Within r2SCAN, Ca$_{2}$Cu$_{3}$Ga [P6$_{3}$/mmc] is found to have a n(Cu 3d) per atom summed over filled states of 9.8, a barycentre of the filled part of the Cu 3d band referenced to the Fermi energy of -2.96 eV, a n(Ga 4s) per atom summed over filled states of 1.5, a barycentre of the filled part of the Ga 4s band referenced to the Fermi energy of -6.26 eV, a n(Ga 4p) per atom summed over filled states of 3.4 and a barycentre of the filled part of the Ga 4p band referenced to the Fermi energy of -2.15 eV.
Sr$_{2}$SnMoO$_{6}$ [P2$_{1}$/c] was studied in r2SCAN, where its n(Sn 5s) per atom summed over filled states equals 0.6, its occupied Sn 5s band center relative to the valence band maximum equals -9.28 eV, its n(Sn 5p) per atom summed over filled states equals 0.9, its occupied Sn 5p band center relative to the valence band maximum equals -6.66 eV, its n(Mo 4d) per atom summed over filled states equals 3.8 and its occupied Mo 4d band center relative to the valence band maximum equals -4.26 eV.
K$_{3}$VO(CO$_{3}$)(O$_{2}$)$_{2}$ [Cm] was studied in r2SCAN, where its n(O 2p) per atom summed over filled states equals 4.6 and its occupied O 2p band center relative to the valence band maximum equals -3.48 eV.
Within r2SCAN, LaMgGa$_{4}$ [P6/mmm] is found to have a n(La 5d) per atom summed over filled states of 2.3, a barycentre of the filled part of the La 5d band referenced to the Fermi energy of -2.16 eV, a n(La 4f) per atom summed over filled states of 0.1, a barycentre of the filled part of the La 4f band referenced to the Fermi energy of -1.51 eV, a n(Ga 4s) per atom summed over filled states of 1.1 and a barycentre of the filled part of the Ga 4s band referenced to the Fermi energy of -6.45 eV.
Sr$_{10}$Al$_{4}$Si$_{6}$O [Immm] was studied in r2SCAN, where its n(Al 3p) per atom summed over filled states equals 2.5, its barycentre of the filled part of the Al 3p band referenced to the Fermi energy equals -2.52 eV, its n(Si 3p) per atom summed over filled states equals 3.9, its barycentre of the filled part of the Si 3p band referenced to the Fermi energy equals -1.29 eV, its n(O 2p) per atom summed over filled states equals 5.4 and its barycentre of the filled part of the O 2p band referenced to the Fermi energy equals -3.64 eV.
Within r2SCAN, BaAg$_{5}$ [F$\bar{4}$3m] is found to have a n(Ba 5p) per atom summed over filled states of 6.0, a barycentre of the filled part of the Ba 5p band referenced to the Fermi energy of -13.88 eV, a n(Ag 4d) per atom summed over filled states of 9.9 and a barycentre of the filled part of the Ag 4d band referenced to the Fermi energy of -4.98 eV.
C$_{8}$H$_{8}$N$_{2}$Na$_{2}$O$_{14}$U [P$\bar{1}$] was studied in r²SCAN+U, where its n(O 2p) per atom summed over filled states equals 4.7, its occupied O 2p band center relative to the valence band maximum equals -2.98 eV, its n(N 2p) per atom summed over filled states equals 3.2, its occupied N 2p band center relative to the valence band maximum equals -4.25 eV, its n(H 1s) per atom summed over filled states equals 0.4 and its occupied H 1s band center relative to the valence band maximum equals -6.48 eV.
Within r2SCAN, Zr$_{2}$PdCu$_{3}$In$_{2}$ [P$\bar{4}$m2] is found to have a n(In 5s) per atom summed over filled states of 1.2, a barycentre of the filled part of the In 5s band referenced to the Fermi energy of -6.76 eV, a n(In 5p) per atom summed over filled states of 2.7 and a barycentre of the filled part of the In 5p band referenced to the Fermi energy of -3.24 eV.
Within r²SCAN+rVV10, Sc3Te4 [Cmmm] is found to have a n(Sc 3d) per atom summed over filled states of 1.8, a barycentre of the filled part of the Sc 3d band referenced to the Fermi energy of -3.09 eV, a n(Te 5s) per atom summed over filled states of 1.7, a barycentre of the filled part of the Te 5s band referenced to the Fermi energy of -11.95 eV, a n(Te 5p) per atom summed over filled states of 4.6 and a barycentre of the filled part of the Te 5p band referenced to the Fermi energy of -3.56 eV.
Ir2Pt [P-3m1] was studied in r2SCAN, where its n(Ir 5d) per atom summed over filled states equals 7.8, its barycentre of the filled part of the Ir 5d band referenced to the Fermi energy equals -3.89 eV, its n(Pt 5d) per atom summed over filled states equals 8.9 and its barycentre of the filled part of the Pt 5d band referenced to the Fermi energy equals -3.99 eV.
K$_{2}$MnPO$_{3}$F$_{4}$ [P2$_{1}$/c] was studied in r²SCAN+U, where its n(K 3p) per atom summed over filled states equals 6.0, its occupied K 3p band center relative to the valence band maximum equals -11.62 eV, its n(Mn 3d) per atom summed over filled states equals 4.8, its occupied Mn 3d band center relative to the valence band maximum equals -3.52 eV, its n(P 3p) per atom summed over filled states equals 1.1 and its occupied P 3p band center relative to the valence band maximum equals -5.65 eV.
MnGaAlSe$_{4}$ [I$\bar{4}$] was studied in r²SCAN+rVV10, where its n(Mn 3d) per atom summed over filled states equals 5.3, its occupied Mn 3d band center relative to the valence band maximum equals -2.52 eV, its n(Ga 4s) per atom summed over filled states equals 1.0, its occupied Ga 4s band center relative to the valence band maximum equals -7.12 eV, its n(Ga 4p) per atom summed over filled states equals 1.7 and its n(Al 3p) per atom summed over filled states equals 1.7.